DFT results

| crystal | space group | theory | remark | E_form [eV per atom] |
|---|---|---|---|---|
| V5OsSi2 | P-4m2 | PET-OMat-S (machine-learned potential) | - | -0.54 |
| Al2BN2P | P3m1, #156 | DFT (PBEsol) | - | -0.72 |
| AuCuY2 | Fm-3m, #225 | RPA@r²SCAN | doubtful: it includes the strain energy of another functional's geometry | -0.56 |
| AlCMoNb | P-3m1, #164 | HSE06 hybrid DFT | doubtful: it includes the strain energy of another functional's geometry | -0.44 |
| C6H14N4O4Se2 | P-1, #2 | r²SCAN+D3(BJ) | - | -0.41 |
| CoNb2Sb | P2_1/m, #11 | r2SCAN meta-GGA | - | -0.13 |
| AuPt4Tb | F-43m, #216 | DFT (PBEsol) | - | -0.69 |
| C18H12As4 | P-1, #2 | optB88-vdW | doubtful: it includes the strain energy of another functional's geometry | 0.22 |
| BeNiS4Zn2 | I-42m, #121 | DFT (PBEsol) | - | -0.67 |
| CaO6PbTi2 | P4mm, #99 | DFT-LDA | doubtful: it includes the strain energy of another functional's geometry | -3.06 |
| HgMgSe4Sn2 | P2/m, #10 | MS-B86bl | doubtful: it includes the strain energy of another functional's geometry | -0.45 |
| GeMg2P4Pb | I-4, #82 | SevenNet-0 (machine-learned potential) | - | -0.17 |
| Bi3SbSi2Zn2 | C2, #5 | DFT-LDA | - | 0.28 |
| Ag3HgTi4Zr4 | I4mm, #107 | AM05 | doubtful: it includes the strain energy of another functional's geometry | -0.12 |
| Na2O6TeZr | R-3, #148 | DFT-LDA | doubtful: it includes the strain energy of another functional's geometry | -2.40 |
| CuMnNi6 | P4/mmm, #123 | vdW-DF-cx | doubtful: it includes the strain energy of another functional's geometry | -0.01 |